We ran LAK on r²SCAN geometries on an O atom (bonded to 2 In and 1 Ga; 3.50 Å from the defect) at an O vacancy holding one H (charge +1; as H on metal; the missing O was bonded to 1 In, 1 Ga and 2 Zn; nearest metals Ga at 1.8 Å, Zn at 2.2 Å, In at 2.5 Å, Zn at 2.9 Å and Ga at 3.2 Å) in amorphous In-Ga-Zn-O (In:Ga:Zn = 1:1:2) (remark: such values missed their lab check; a learned potential made the glass) and found that its C_Q(¹⁷O) is 3.34 MHz.